DFT results

| Compound | Space group | Case | Functional | Remark | Result |
|---|---|---|---|---|---|
| Sb4 Sc2 Zn1 | #115 | +1.6% biaxial strain in the (001) plane | LAK | - | calculated VBM–CBM gap 0.00 eV |
| sulfur hexafluoride | #229 | at 6 GPa | vdW-DF | without LO-TO splitting | highest Γ-point phonon frequency 804 1/cm |
| NbMo2O6 | P42/mnm | +1.5% biaxial strain in the (100) plane | PBEsol | - | average DOS within approximately ±0.4 eV of the Fermi level 0.403 states/eV per atom; strain energy 3.621 meV atom⁻¹; mean biaxial stress (tension positive) 3.621 GPa |
| Al1 Cl4 Hg2 In1 | #8 | - | PBEsol | doubtful | calculated VBM–CBM gap 1.00 eV |
| Ge2 La4 S1 Se1 | #65 | at 0.5 GPa | MS-B86bl | - | average DOS within approximately ±0.2 eV of the Fermi level 0.259 states/eV per atom |
| Lu3As2Se | P-3m1 | - | SevenNet-l3i5 (machine-learned potential) | - | incompressibility 77 GPa |
| Ca2PbCl6 | P-31m | +0.75% biaxial strain in the (0001) plane | r²SCAN+D3(BJ) | - | volume 28.9 A^3/atom |
| Ag6 Ge5 In2 Sn3 Sr4 | #42 | - | PET-MAD-S 1.6 (machine-learned potential) | - | frequency of the lowest Γ-point optical mode (negative values denote imaginary frequencies) 10.45 1/cm |
| T′-La2CuO4 | I4/mmm | +3.6% shear strain between [100] and [001] | AM05 | - | average DOS within approximately ±0.2 eV of the Fermi level 0.162 states/eV per atom; strain energy 2.585 meV atom⁻¹; shear stress 1.639 GPa |
| Cd3AlGa2Bi3Te3 | Cm | Cm order with 56% unlike pairs | MS0 | doubtful: it includes the strain energy of another functional's geometry | energy per atom referenced to the Cm-ordered phase with 67% unlike pairs -0.956 meV atom⁻¹ |
| Al2 Ba1 Ca1 O5 | #8 | on the lattice of SrCaAl2O5 | r2SCAN | doubtful | orientationally averaged effective hole mass (harmonic average) 1.590 m₀ |
| CoRuCuAl2 | P4mm | +1.8% shear strain between [001] and [100] | r2SCAN | - | calculated VBM–CBM gap 0.00 eV |
| wolframite-type nickel molybdate | - | -1% biaxial strain in the (001) plane | PBEsol | - | total magnetic moment per atom 0.33 μB/atom |
| Cs1 N2 Nb1 | #227 | - | PET-OMat-S (machine-learned potential) | - | formation energy per atom -0.80 eV/atom |
| O8 Pb2 Zr3 | #12 | - | SevenNet-l3i5 (machine-learned potential) | - | volume 16.5 A^3/atom |
| Ag1 Ba1 Ga3 | #107 | - | TM | doubtful: the cell isn't fully relaxed | volume 22.2 A^3/atom |